Computed values

α-cristobalite SiO₂(101) surface with 4.9 single silanols/nm², etch step (*O)3SiF + H2O(g) → (*O)2SiF(OH) + *OH (H2O breaking the Si-O back bond; biaxially strained by -4%), supercell cross-section 1.50 nm² / HSE06-D3(BJ)//r2SCAN+rVV10 with a CCSD(T) cluster correction (remark: not checked against measurements) / adsorption energy before reaction (negative if bound): -0.65 eV / reaction energy (from the separated reactants to the product): -0.19 eV